Calculated properties

aqueous-phase reaction of F⁻ with Si(SiH3)2(OH)-SiH3 (Si cluster model) that breaks the Si-Si bond, no further explicit waters, etchant at 1 mol/L, associative path
functional: PBE0-D3(BJ)/SMD//B3LYP-D4
remark: this method missed its lab check; with so few waters the separated reactants lie too high, so the etchant seems too reactive
free energy of the product complex with respect to the isolated reactants at 25 °C: -89.3 kJ/mol

Ti replacing Ga, plus added H, near the interface of an amorphous Al2O3 layer on amorphous InGa3Zn2O8, depth in a-InGa3Zn2O8 = 2.2 Å, relative to interface 1
functional: TASK
remark: one site in one model; the glass itself may hold the carrier; the same calculation in HSE06 missed its lab check
E_t − E_v (+2/+1), a-InGa3Zn2O8: 2.53 eV
E_t − E_v (+1/0), a-InGa3Zn2O8: 1.93 eV

gas-phase reaction ScEt3 → ScHEt2 + C2H4
functional: transition-state theory on CCSD(T)//PBE0-D3(BJ)
remark: not checked against measurements; the saddle lies below the separated products
log10 k∞ (s⁻¹) at 200 °C: 3.5
log10 k∞ (s⁻¹) at 300 °C: 5.1
log10 k∞ (s⁻¹) at 400 °C: 6.2

Ir (iridium) in Fm-3m, cubic, suspended 1.22 nm diameter [111]-oriented nanowire, 55 atoms per unit cell
functional: r²SCAN
remark: this method missed its lab check on elements' work functions
workfunction ϕ: 4.94 eV

the aqueous cleavage of the Si-Br bond of Si(SiH3)3-Br (a cluster model of silicon after a halogen's etch) by HF, 1 further explicit water, etchant at 1 mol/L, associative path
functional: ωB97M-V/SMD//B3LYP-D4
remark: this method missed its lab check; the change with temperature is unreliable; rough, as its top isn't a saddle
maximum Gibbs energy rise from the reactants or any minimum to a later transition state at 80 °C: 89.8 kJ/mol
log10 of the Eyring rate constant per bond (s⁻¹) at 80 °C and 1 M etchant: -0.4

quartz (silicon dioxide) in P3_221, trigonal, interstitial potassium, total magnetic moment 1 μB for q = 0 and 0 μB for q = -1, metastable configuration at q = 0
functional: HISS
remark: one charge is never the lowest (negative U); such values missed their lab check
PL band width W(0 K) for hole capture by the -1 state: 0.70 eV

polar orthorhombic HfO2 containing Sn on 3.12% of cation sites and uncompensated V_O on 1.56% of O sites, mechanically free, single SQS configuration Hf31SnO63, uniform polarization flip, spacer layers turn polar and polar layers turn into spacers
functional: LDA
remark: not checked against measurements; another path to the same state is lower
energy barrier for polarization reversal: 131.1 meV per formula unit

zinc blende Al0.75Sc0.25N doped with Ge on 18.8% of cation sites, charge-compensated by cation vacancies on 6.25% of cation sites, 0 GPa, Al24Sc12Ge9N48 quasirandom supercell, single configuration
functional: PBEsol
remark: not checked against measurements
a lattice parameter: 4.493 Å

isolated Na⁰–K⁰ atom pair, lowest-lying state found, classical elastic scattering, repulsive part of the interaction, Na initially at rest, vs. K lab kinetic energy
functional: scalar-relativistic r2SCAN
remark: not checked against measurements
cross-section for nuclear stopping at an energy of 270 eV: 370 eV Å²
cross-section for nuclear stopping at an energy of 810 eV: 561 eV Å²
cross-section for nuclear stopping at an energy of 2701 eV: 859 eV Å²
cross-section for nuclear stopping at an energy of 8102 eV: 1050 eV Å²

C in Fd-3m, As on C's site next to interstitial H, in its lowest form at each charge
functional: HSE06
Ω_rel at q = 0: 13.9 Å^3
biaxial strain coefficient of the formation energy, (001) plane, tensile strain positive, charge state q = 0: -718 meV/%
strain derivative of the defect formation energy for uniaxial stress along [110] (tensile strain positive), charge state 0, minimum over defect orientations: -406 meV/%
dE_f/dε for uniaxial stress ∥ [110] (ε > 0 in tension, q = 0, max. over orientations): -305 meV/%

CaGaSn in P6_3/mmc, hexagonal, geometry optimized at the r²SCAN level
functional: r2SCAN + Boltzmann transport with a constant mean free path
remark: not checked against measurements
transverse ordinary magnetoresistance Δρ/ρ_0 (three-axis mean, B × mean free path = 100 T·nm): 1.3 %
transverse ordinary magnetoresistance Δρ/ρ_0 (three-axis mean, B × mean free path = 1000 T·nm): 79 %
orbital LMR at B × MFP = 100 T nm (mean of three axes): 0.23 %
orbital LMR at B × MFP = 1000 T nm (mean of three axes): 4.1 %

loss of the CH3C(CH)C(CH2)CH3 ligand from adsorbed Ru(CH3C(CH)C(CH2)CH3)(CO)3, giving Ru(CO)3* + CH3C(CH)C(CH2)CH3*, on Ru(10-15)
functional: RPBE//rev-vdW-DF2
remark: this method puts whole depositions too far uphill
ΔE_rxn (species adsorbed separately): 0.01 eV

gas-phase dissociative ionization e⁻ + SiMe(OMe)3 → SiMe(OMe)2⁺ + OCH3 + 2 e⁻
functional: B2GP-PLYP-D3(BJ)//ωB97X-D3(BJ)
remark: not checked against measurements
thermochemical onset at 0 K: 11.09 eV

polar Pca2₁ ZrO2 containing Gd on 6.25% of cation sites together with compensating O-site vacancies on 1.56% of O sites, (001) thin film, in-plane biaxial strain +3%, one Zr30Gd2O63 quasirandom supercell, homogeneous ferroelectric switching along the Pbcm path in which O²⁻ penetrates the cation planes
functional: PBEsol
remark: the same calculation in r2SCAN+rVV10 missed its lab check; real films switch at far lower fields
ideal coercive field from the steepest point of the switching energy profile, forward: 15.3 MV/cm
E_c,int from the path's maximum slope, backward direction: 14.2 MV/cm

hydroxylated α-Al2O3 substrate, (0001) face, bridging OH site density 15.3 nm⁻², reaction O-H* + (O)2AlCl* → (O)3Al* + HCl (later ligand exchange; following O-H* + AlCl3 → O-AlCl2* + HCl and then O-H* + O-AlCl2* → (O)2AlCl* + HCl; the grafted Al is bonded to two O and one OH of the surface), lateral cell area of 1.37 nm²
functional: HSE06-D3(BJ)//r2SCAN+rVV10
remark: not checked against measurements
energy of reaction to the separated products: 2.08 eV

ScSi in Cmcm, (110) surface, outer planes as cut: Si/Sc/Sc/Si at depths of 0.0/1.0/2.1/3.1 Å, axes: 4.0 × 9.9 × 3.7 Å
functional: r2SCAN+rVV10//rev-vdW-DF2
remark: not checked against measurements
work function φ: 4.91 eV